DFT results

HISS predicts that an O vacancy with 2 N in place of 2 O beside it near the interface of orthorhombic Hf0.5Zr0.5O2(100) on amorphous SiO2 (0.3 Å into the orthorhombic Hf0.5Zr0.5O2 from interface 1) (remark: one site in one model; the defect moves or rebonds away from this site; the same calculation in HSE06 missed its lab check) has a trap energy above the o-Hf0.5Zr0.5O2 valence band maximum, +6/+5 transition of 1.31 eV.
HSE06 predicts that an O vacancy near the o-Hf0.5Zr0.5O2(100)/a-Al2O3 interface (5.9 Å into the orthorhombic Hf0.5Zr0.5O2 from interface 1, at a site bonded to 1 Hf + 2 Zr) (remark: one site in one model; this method missed its lab check) has a trap energy above the o-Hf0.5Zr0.5O2 valence band maximum, 0/-2 transition of 5.03 eV, a (0/-2) thermodynamic charge transition level referenced to the conduction-band minimum of orthorhombic Hf0.5Zr0.5O2, positive downward of 0.53 eV, an ε(0/-2) − E_VBM, a-Al2O3 of 4.82 eV and a CTL (0/-2) depth below the a-Al2O3 CBM of 0.62 eV.